Calculated properties

Formula & Symmetry & System & Theory & Remark & Result & experimental value \\
\hline
Fe2Sb & P4/nmm & - & DFT-PBE & not the ground state & unit cell dimension a 3.838 Å; c-axis length 6.366 Å & - \\
WHfS3Te & P3m1 & at 1.5 GPa & r2SCAN+D3(BJ) & - & unit cell dimension a 3.463 Å; c-axis length 12.15 Å; density ρ 7.713 g/cm³; mean nearest-neighbour distance 2.520 Å; minimum first-shell coordination distance d$_{min}$ of Te 2.851 Å; first-shell Te bond distance (max.) 2.851 Å & - \\
CoCuGe$_{2}$ & Pmn2$_{1}$ & (100) biaxial strain, ε = -1% & DFT-PBEsol & - & unit cell dimension a 3.523 Å; b 5.283 Å; c-axis length 5.750 Å; density ρ 8.307 g/cm³; mean nearest-neighbour distance 2.342 Å; minimum first-shell coordination distance d$_{min}$ of Ge 2.321 Å & - \\
CoNiSi$_{4}$ & P4/mmm & (001) biaxial strain, ε = +1.5% & DFT-PBEsol & - & unit cell dimension a 3.832 Å; c-axis length 5.237 Å; density ρ 4.966 g/cm³; mean nearest-neighbour distance 2.314 Å; minimum first-shell coordination distance d$_{min}$ of Ni 2.331 Å; first-shell Ni bond distance (max.) 2.331 Å & - \\
ordered Ga$_{0.5}$Al$_{0.5}$As$_{0.5}$Sb$_{0.5}$ & R3m & under 2 GPa pressure & DFT-PBE & - & unit cell dimension a 4.176 Å; c-axis length 20.53 Å; density ρ 4.714 g/cm³; mean nearest-neighbour distance 2.520 Å; minimum first-shell coordination distance d$_{min}$ of Al 2.519 Å; first-shell Al bond distance (max.) 2.660 Å & - \\
Ge$_{2}$BiSbSe$_{5}$ & R3m & (0001) biaxial strain, ε = -0.5% & rev-vdW-DF2 & - & unit cell dimension a 3.994 Å; c-axis length 51.03 Å; density ρ 6.155 g/cm³; mean nearest-neighbour distance 2.764 Å; minimum first-shell coordination distance d$_{min}$ of Sb 2.827 Å; first-shell Sb bond distance (max.) 2.961 Å & - \\
Fe$_{5}$ZnO$_{8}$ & F-43m & - & DFT-PBEsol & - & unit cell dimension a 8.332 Å; density ρ 5.428 g/cm³; mean nearest-neighbour distance 1.934 Å & - \\
Sn$_{2}$SiS$_{4}$ & P2$_{1}$/c & - & rev-vdW-DF2 & - & unit cell dimension a 8.210 Å; b 8.249 Å; c-axis length 11.16 Å; density ρ 3.871 g/cm³; mean nearest-neighbour distance 2.303 Å; β (conventional cell) 116.6 deg & density 3.869 g/cm³ (monoclinic, X-ray density) \\
BaPbSn$_{2}$O$_{6}$ & P4/mmm & +1% [001] uniaxial strain & DFT-r2SCAN & - & unit cell dimension a 4.100 Å; c-axis length 8.293 Å; density ρ 8.077 g/cm³; mean nearest-neighbour distance 2.224 Å; minimum first-shell coordination distance d$_{min}$ of O 2.050 Å; first-shell O bond distance (max.) 2.094 Å & - \\
IrCu$_{5}$ & R-3m & under 1.5 GPa pressure & DFT-PBEsol & - & unit cell dimension a 4.287 Å; c-axis length 14.50 Å; density ρ 11.01 g/cm³; mean nearest-neighbour distance 2.376 Å; minimum first-shell coordination distance d$_{min}$ of Cu 2.340 Å; first-shell Cu bond distance (max.) 2.532 Å & - \\
HfZrO$_{3}$Te & - & 2D sheet, -1% uniaxial strain along the shortest lattice vector & DFT-PBEsol & - & unit cell dimension a 3.180 Å; b 3.985 Å; mean nearest-neighbour distance 2.167 Å; distance between the outermost atomic planes 5.744 Å; minimum first-shell coordination distance d$_{min}$ of Zr 2.098 Å; first-shell Zr bond distance (max.) 2.279 Å & - \\
ZrSnO$_{4}$ & Cmmm & (010) biaxial strain, ε = -2% & DFT-PBEsol & - & unit cell dimension a 6.665 Å; b 6.913 Å; c-axis length 3.148 Å; density ρ 6.274 g/cm³; mean nearest-neighbour distance 2.043 Å; minimum first-shell coordination distance d$_{min}$ of Sn 2.022 Å & - \\